Calculated properties

We ran r2SCAN+U on CsCuMo3O10 (space group Pna2_1) and found that its net spin moment is 0.00 μ_B/atom.
When Cr5C4 (space group I4/m) is calculated with DFT (r2SCAN), the average volume per atom is 9.7 A^3/atom.
In the lab, Hf0.5Ti0.5O2 (orthorhombic, Pbcn) shows an optical gap of 3.42 eV (film, annealed, indirect allowed transition, XPS Hf:Ti 0.38:0.62, optical absorption). When ordered Hf0.5Ti0.5O2 (space group Pca2_1) is calculated with hybrid DFT (HSE06), the theoretical Eg is 4.63 eV.
When the (10-11) surface of La3Nd2Ge3 (space group P63/mcm) is calculated with DFT (r2SCAN), the surface energy σ is 0.93 J/m^2.
When Pd6Hg2Sb (space group Cmmm) is calculated with DFT (r2SCAN), the net spin moment is 0.00 μ_B/atom.
We ran DFT (r2SCAN) on BaSi2O5 (space group P21/c) and found that its theoretical Eg (direct) is 5.47 eV.
We ran G₀W₀@r2SCAN on SiC (space group P21) and found that its theoretical min. direct gap (G0W0, incl. SOC) is 3.69 eV and its smallest vertical gap minus band gap by single-shot GW including spin-orbit effects is 0.07 eV.
We ran DFT (r2SCAN) on a (100)-oriented surface of perovskite NdLuO3 (remark: about 0.4 eV more on a face of like energy; 4f levels left out) and found that its χ (semilocal DFT) is 0.67 eV and its ionisation energy I at the semilocal level is 5.70 eV.
When DyOF (space group F-43m) is calculated with DFT (r2SCAN), the average volume per atom is 12.9 A^3/atom.
When Zr2Fe3Ni (space group P1) is calculated with DFT (r2SCAN), the shear modulus G is 77 GPa and the E-modulus is 195 GPa.
When VO (space group Pmmn) is calculated with r2SCAN, for its lowest face, the surface formation energy per unit area is 1.40 J/m^2 and the E_vac − E_VBM for this surface is 1.98 eV.
We ran DFT (r2SCAN) on a (110)-oriented surface of FeOs (space group Pm-3m) (slab: large) and found that its DFT-r2SCAN adsorption energy of atomic fluorine is -0.66 eV.